Computed values

formula	space group	system	functional	remark	result
surface step Al(Me-amd)(CH3)2* → Al(CH3)2* + Me-amd* on the Al/Sc-terminated Al3Sc(111) surface	-	Me-amd: N,N'-dimethylacetamidinate	r2SCAN+rVV10//rev-vdW-DF2	the same calculation in rev-vdW-DF2 missed its lab check	barrier height from the adsorbed reactant to the transition state 0.39 eV; E_TS relative to the gas-phase reactant -0.98 eV
ZrSn2	Fddd	axes a < b < c	r2SCAN + Boltzmann transport with electron-phonon scattering	this method missed its lab check	phonon-limited electrical resistivity along a at 295 K 14.5 micro-ohm cm; b-axis phonon-limited resistivity at 295 K 17.3 micro-ohm cm; phonon-limited electrical resistivity along c at 295 K 15.4 micro-ohm cm; phonon-limited ρ (295 K, from direction-averaged σ) 15.7 micro-ohm cm; electron mean free path at 295 K, ρλ/ρ_ph 11.5 nm
W cluster with 3 atoms on Ir(111)	-	best structure from the search, no reaction with the substrate	RPBE	the same calculation in r2SCAN+rVV10 missed its lab check	island binding energy per atom with respect to well-separated adatoms (> 0 if bound) 0.21 eV; binding energy of one atom to the rest of the adsorbed cluster, relative to an isolated adatom (positive if bound) 0.95 eV; energy per metal atom referenced to the bulk phase of the metal 1.31 eV; E_bind per atom, free-atom reference (positive = stable) 6.34 eV
the gas-phase dissociative ionization e⁻ + AlH3(thf) → AlH3⁺ + THF + 2 e⁻	-	thf: tetrahydrofuran	ωB97M-V//ωB97X-D3(BJ)	not checked against measurements	thermochemical threshold at 0 K 11.43 eV
gaseous GeEtCl3⁺	-	doublet, cation of: trichloro(ethyl)germane	ωB97X-D3(BJ)	-	net Hirshfeld charge on the Ge atom 0.51 e; q_Hirshfeld(Et) 0.40 e; Hirshfeld charge per Cl atom 0.03 e; Hirshfeld spin population ρ_spin(Ge) 0.16; net Hirshfeld spin population (α − β) on CH2CH3 0.61; Hirshfeld spin population ρ_spin of each Cl 0.07
substrate-free Hf0.5Zr0.5O2 film with a thickness of 6 cation layers, cut parallel to the (010) plane of the polar Pca21 crystal	-	polar axis along c, alternating Hf and Zr planes, 1 HF adsorbed per 27 Å² surface cell on each side	r2SCAN+rVV10	not checked against measurements	surface stress f_xx (x along the 5.06 Å cell edge, tensile > 0) -2.92 N/m; surface stress ⊥ 5.06 Å cell edge (+ tensile, − compressive) 0.46 N/m; shear surface stress along the 5.06 Å cell edge (absolute value) 0.19 N/m
(01-12) InF3 surface	-	reaction InCl2* + F* → In vacancy + InFCl2(g) at a top In atom (originally bonded to 6 F), 1.17 nm^2 surface supercell	RPBE//r2SCAN+rVV10	not checked against measurements; a state may be metastable	E_des(etch product) 2.22 eV
the gas-phase reaction NbI → Nb + I	-	-	a collision-limit estimate on PBE0-D3(BJ)	not checked against measurements; spin-orbit coupling is treated only roughly	upper-limit estimate of log10(k_∞ / s⁻¹) at T = 200 °C -18.4; upper-limit estimate of log10(k_∞ / s⁻¹) at T = 300 °C -12.7; upper-limit estimate of log10(k_∞ / s⁻¹) at T = 400 °C -8.7
pristine GaN (10-10) facet	-	surface N atom (bonded to 3 Ga, and to Si of the adsorbate; 0.2 Å above the adsorbate-free surface's top heavy atom) beside reacted SiMe3Cl (split into C2H6ClSi (on Ga and N) and CH3 (on Ga)), areal coverage of 1.01 per square nanometer	r2SCAN on r2SCAN+rVV10 geometries	other products may be lower	ground-state q_Bader(N) -1.89 e; N Bader charge (core-hole state, incl. hole charge) -1.51 e
amorphous In-Zn oxide (In:Zn = 1:3)	-	O atom (neighbours Zn at 1.88 Å (which has 3 O), Zn at 2.06 Å (4 O), Zn at 2.06 Å (4 O), In at 2.19 Å (6 O)), defect-free, quenched sample 4	HSE06 ΔSCF on r2SCAN geometries	not checked against measurements; a learned potential made the glass	O 1s core-level binding energy shift relative to the O average in the defect-free film 0.17 eV
clean α-Al2O3(0001) surface	-	surface O atom (bonded to 5 Al; 2.2 Å below the adsorbate-free surface's top heavy atom; one of 3 alike) beside reacted SiH3Cl (split into SiH3 (on O) and Cl (on Al)), areal coverage of 0.73 per square nanometer	PBEsol ΔSCF on r2SCAN+rVV10 geometries	its lab check passed, but had no case like this; other products may be lower	E_B(O 1s) (adsorbate-free surface E_vac = 0, calibrated to one experimental line) 535.97 eV; O 1s binding energy shift relative to the substrate peak 0.50 eV
cation–anion codoped Pca2₁ HfO2 (Al on 3.12% of cation sites, F on 1.56% of anion sites)	-	relaxed lattice parameters and positions (zero stress), one Hf31AlO63F SQS, no configurational averaging	DFT-LDA	not checked against measurements	bulk modulus (Voigt–Reuss–Hill average) 230 GPa; G_VRH 116 GPa
junction between the nitrogen-terminated (111) face of rock-salt TaN and the (111) face of face-centered cubic copper	-	bottom layer named first, 9:13 surface-cell coincidence, residual strain ≤ 1.2%, close-packed rows at 14° to those of the preceding crystal	PBEsol with spin–orbit coupling + Landauer transport	the same calculation in r2SCAN missed its lab check on sharp joins of pure metals; an idealized interface	resistance-area product 2.13 fΩ m²; ⟨R⟩ for electrons incident from the bottom TaN 78.4 %; ⟨R⟩ for electrons impinging from the top Cu lead 68.9 %; area-normalized Landauer conductance 0.3456 ×10¹⁵ S/m²
gas-phase reaction Sn(NMe2)(OiPr)3 → Sn(OiPr)3 + NMe2	-	-	PBE0-D3(BJ)	-	reactant Sn-N distance to the leaving group 2.000 Å; sum of Wiberg-Mayer bond orders to the leaving ligand 0.81; relaxed force constant of the bond that breaks 277 N/m; Bader fragment charge of the leaving ligand before dissociation -0.50 e; vertical electronic dissociation energy (unrelaxed fragments) 256 kJ mol⁻¹
amorphous oxide with a metal composition of In:Ga:Zn = 3:1:2	-	O atom (bonded to 1 In, 1 Ga and 1 Zn; 3.77 Å from the defect) at interstitial H (charge +1; as a hydroxyl; nearest metals In at 2.6 Å, In at 2.7 Å, In at 2.8 Å, Ga at 2.8 Å and In at 2.9 Å)	r2SCAN meta-GGA	not checked against measurements; a learned potential made the glass; without the cell's charged background, about 0.2 eV higher per unit of positive charge; with the core hole its sign may differ	O 1s binding energy shift without final-state effects, relative to the O average in the defect-free film -0.14 eV; initial-state ΔBE(O 1s) vs. the same atom without the defect 0.20 eV
Ru	P63/mmc	Al-Al pair (Al on Ru's site), 96-site supercell, 2.74 Å apart, on lattice sites 2.65 Å apart, sharing 4 host neighbours	PBEsol on rescaled r2SCAN geometries	the same calculation in r2SCAN missed its lab check on indium's pairs in Cu and Ag; the interaction reaches far, so further shells and periodic images may matter	E_bind (> 0 attractive, < 0 repulsive) 0.090 eV
a 6-atom Pt cluster on bare AlN(10-10)	-	lowest flat-lying form	r2SCAN+rVV10	-	closest Pt···Pt contact within the cluster 2.51 Å; d_min(N_surf) 1.97 Å; total Bader charge of the cluster -1.92 e; m_s of the cluster (Hirshfeld, net) 0.0 μB; metal–support adhesion energy of the whole cluster, with the free cluster held in its adsorbed shape (positive if bound) 12.36 eV
(101) surface of α-cristobalite SiO2 with a single-silanol density of 4.9 nm⁻²	-	etch step (*O)2HfF2 + HF(g) → (*O)HfF3 + *OH (HF breaking the Hf-O back bond; once the site has reacted with 1 HF; Hf in place of the reacting Si atom; the site also has a dative bond to *OH), supercell cross-section 1.63 nm²	r2SCAN+rVV10	this method missed its lab check on barriers; the saddle covers only part of the step	intrinsic activation barrier (referenced to the adsorbed reactants) 0.24 eV; E(TS) − E(separated reactants) -0.54 eV; E_a,rev (from an intermediate) 0.29 eV; effective barrier (largest energy rise from an earlier to a later state along the pathway) 0.24 eV
*Mo(NH2)(CO) → *Mo(NH2) + *CO on β-Mo2N(001) (Mo/N-terminated)	-	-	harmonic transition-state theory on RPBE//rev-vdW-DF2	a lower minimum than the products' lies just after the saddle	common logarithm of the rate constant of the back reaction in s⁻¹ per site, at 300 °C and unit coverages 12.2
reaction Rh(C2H4)2(Cp)* → Rh(C2H4)(Cp)* + C2H4* on Rh(111) precovered with 3.8 NH per nm²	-	cell cross-section 1.57 nm^2	rev-vdW-DF2	this method missed its lab check on clean surfaces' barriers; any barrier to entering the layer is left out; only an estimate, as no saddle converged	E_TS relative to the gas-phase reactant 0.23 eV
gaseous WH4⁻	-	anion of: tungsten tetrahydride	ωB97M-V//ωB97X-D3(BJ)	-	ground-state 2S + 1 value 4
the transition state in the aqueous oxidation of the Si-Si bond of SiH2(SiH3)-SiH3 (a cluster model of silicon) by Cl2	-	3 further explicit waters, etchant at 1 mol/L, one-step oxidation; at this point: Si-O forms, Si-Cl forms, Si-Si breaks, Cl-Cl breaks and 2 H transfers	B3LYP-D4/C-PCM	-	Si–Si(leaving group) distance 2.527 Å; absolute value of the imaginary frequency 221 cm⁻¹; forming Si–O bond distance 2.669 Å; angle between the incoming and leaving groups at the reaction center 165 degrees
neutral Cu atom interacting with a neutral In atom in vacuum	-	lowest state found, V(r)/(Z_1Z_2e²/4πε_0r)	scalar-relativistic r2SCAN	not checked against measurements	φ(r = 0.3 Å) 0.130; φ(r = 0.35 Å) 0.102; φ(r = 0.4 Å) 0.0810; φ(r = 0.45 Å) 0.0657; φ(r = 0.5 Å) 0.0522; φ(r = 0.6 Å) 0.0331
neutral Ti atom interacting with a neutral Se atom in vacuum	-	lowest electronic state found, relative to the separated-atom limit	scalar-relativistic r2SCAN	not checked against measurements	interaction potential at an internuclear distance of 0.25 Å 8066.4 eV; interaction potential at an internuclear distance of 0.3 Å 5253.7 eV; interaction potential at an internuclear distance of 0.35 Å 3627.1 eV; interaction potential at an internuclear distance of 0.4 Å 2561.8 eV; interaction potential at an internuclear distance of 0.45 Å 1786.4 eV; interaction potential at an internuclear distance of 0.5 Å 1279.0 eV